First-principles data

Within r2SCAN meta-GGA, VAlSr2O6 (Fm-3m) is found to have an average longitudinal optical (LO) phonon energy of 84 meV.
stannite CZGeS was studied in r2SCAN meta-GGA, where its average longitudinal optical (LO) phonon energy equals 37 meV.
BiSrO3 (C2/c) was studied in r2SCAN meta-GGA, where its average longitudinal optical (LO) phonon energy equals 50 meV.
chalcopyrite InGaP2 (I-42d) was studied in r2SCAN meta-GGA, where its average longitudinal optical (LO) phonon energy equals 44 meV.
Within r2SCAN+rVV10 and r2SCAN, WCu2Te4 (P-42m) is found to have an average longitudinal optical (LO) phonon energy of 13 meV.
Sr4OI6 (P63mc) was studied in r2SCAN+rVV10 and r2SCAN, where its average longitudinal optical (LO) phonon energy equals 21 meV.
Within r2SCAN+rVV10 and r2SCAN, BiSiTe3 (R-3) is found to have an average longitudinal optical (LO) phonon energy of 15 meV.
BGGSe (P1) was studied in r2SCAN+rVV10 and r2SCAN, where its average longitudinal optical (LO) phonon energy equals 16 meV.
SrCuScSeS2 (Cmcm) was studied in r2SCAN meta-GGA, where its average longitudinal optical (LO) phonon energy equals 31 meV.
Within r2SCAN meta-GGA, scheelite-type LuVO4 (I41/a) is found to have an average longitudinal optical (LO) phonon energy of 63 meV.
LaCaON (P4/mmm) was studied in r2SCAN meta-GGA, where its average longitudinal optical (LO) phonon energy equals 62 meV.
BN (F-43m) was studied in r2SCAN meta-GGA, where its average longitudinal optical (LO) phonon energy equals 161 meV.
Tl5Se2I (I4/mcm) was studied in r2SCAN+rVV10 and r2SCAN, where its average longitudinal optical (LO) phonon energy equals 14 meV.
Within r2SCAN meta-GGA, Ag2CaSiS4 (I222) is found to have an average longitudinal optical (LO) phonon energy of 25 meV.
Within r2SCAN+rVV10 and r2SCAN, ZnCa2SbAs (P21/m) is found to have an average longitudinal optical (LO) phonon energy of 25 meV.
ordered CuIn0.5Al0.5Se2 (I-42m) was studied in r2SCAN meta-GGA, where its average longitudinal optical (LO) phonon energy equals 28 meV.
YScO3 (P63/mmc) was studied in r2SCAN meta-GGA, where its average longitudinal optical (LO) phonon energy equals 69 meV.
Within r2SCAN+rVV10 and r2SCAN, BTe (R-3m) is found to have an average longitudinal optical (LO) phonon energy of 61 meV.
Within r2SCAN meta-GGA, Tm2CaS4 (Pnma) is found to have an average longitudinal optical (LO) phonon energy of 39 meV.
Cd4Te3Se (R3m) was studied in r2SCAN+rVV10 and r2SCAN, where its average longitudinal optical (LO) phonon energy equals 22 meV.
Within r2SCAN meta-GGA, spinel Rh2MgO4 is found to have an average longitudinal optical (LO) phonon energy of 74 meV.
La3CuSnS7 (P63) was studied in r2SCAN meta-GGA, where its average longitudinal optical (LO) phonon energy equals 30 meV.
Within r2SCAN meta-GGA, CuSCN (P63mc) is found to have an average longitudinal optical (LO) phonon energy of 18 meV.
Sm2O2Se (P-3m1) was studied in r2SCAN meta-GGA, where its average longitudinal optical (LO) phonon energy equals 50 meV.
TaInBa4O8 (Cmmm) was studied in r2SCAN meta-GGA, where its average longitudinal optical (LO) phonon energy equals 56 meV.
Within r2SCAN+rVV10 and r2SCAN, ZnC6H2O4N2·2H2O (P-1) is found to have an average longitudinal optical (LO) phonon energy of 56 meV.
AgLi2Sb (F-43m) was studied in r2SCAN meta-GGA, where its average longitudinal optical (LO) phonon energy equals 27 meV.
Within r2SCAN+rVV10 and r2SCAN, rucklidgeite (Bi2PbTe4) is found to have an average longitudinal optical (LO) phonon energy of 15 meV.
In4MgCaS8 (R3m) was studied in r2SCAN meta-GGA, where its average longitudinal optical (LO) phonon energy equals 36 meV.
Ca3BCNCl2 (Pnma) was studied in r2SCAN meta-GGA, where its average longitudinal optical (LO) phonon energy equals 48 meV.
wolframite-type indium orthoniobate was studied in r2SCAN meta-GGA, where its average longitudinal optical (LO) phonon energy equals 76 meV.
Within r2SCAN+rVV10 and r2SCAN, TiAg2Cs2S4 (P42/mcm) is found to have an average longitudinal optical (LO) phonon energy of 19 meV.